Simulation summary

r2SCAN gives the crystalline MoZrN2/ZrO2 interface (remark: a learned potential made the glass; this method failed its lab check) a metal gate effective work function of 3.673 eV.
r²SCAN+rVV10 predicts that P-421c Pd4Se(100) on R-3 CaPdF6(01-12) (remark: this method failed a lab check: work of separation) has a work of separation per unit area of 1.53 J/m^2.
r²SCAN with HSE06's opening gives an a-SiO2/largely crystalline HfO2 stack with a dipole layer of 75% Ta/25% Y oxide (remark: a learned potential made the glass) a calculated slab bandgap of 4.767 eV.
dielectric-dependent PBE0 gives the Tm0.7La0.3O1.29N0.14–GaN interface (remark: a learned potential made the glass; 4f levels left out) a calculated band-gap energy of the gate insulator of 4.191 eV.
r²SCAN+rVV10 gives HfSiO4(101)/IrO2(100) (remark: this method missed its lab check) an optical dielectric constant of the film along the surface normal of 3.78.
r²SCAN+rVV10 with HSE06 band edges gives Li2CN2(101) contacted by Pd2Si(11-21) (remark: this method failed a lab check: a barrier's change between two metals on one substrate) an electron injection barrier of 2.23 eV and a hole injection barrier of 2.68 eV.
r²SCAN+rVV10 with HSE06 band edges predicts that MnO(100) contacted by HoTl(110) (remark: this method failed a lab check: a barrier's change between two metals on one substrate; 4f levels left out) has an electron injection barrier of 0.46 eV and a hole injection barrier of 2.55 eV.
r²SCAN+rVV10 with HSE06 band edges predicts that the hexagonal CdS(10-10)/CrGeTe3(0001) interface has a hole barrier from CdS into CrGeTe3 of -0.84 eV.